Computed values

With r²SCAN, we obtain for a Zn atom (bonded to 4 O; 3.81 Å from the defect) at interstitial H (charge +1; as a hydroxyl; nearest metals Ga at 2.5 Å, In at 2.7 Å, Zn at 3.0 Å, In at 3.2 Å and Ga at 3.6 Å) in amorphous InGaZnO4 quenched at 270 K/ps (remark: not checked against measurements; a learned potential made the glass; without the cell's charged background, about 0.2 eV higher per unit of positive charge; with the core hole its sign may differ) an initial-state Zn 1s core-level binding energy shift relative to the Zn average in the defect-free film of -0.15 eV and a Zn 1s binding energy shift in the initial-state approximation, relative to the same atom without the defect of 0.02 eV.